LDA run on L12 ScIr3 (Pm-3m, no. 221) finished: mean atomic volume = 14.4 A^3/atom
PBEsol run on cubic rhodium bismuth sulfide RhBiS (P213, no. 198) (remark: doubtful: two programs disagree under PBEsol) finished: mean atomic volume = 19.1 A^3/atom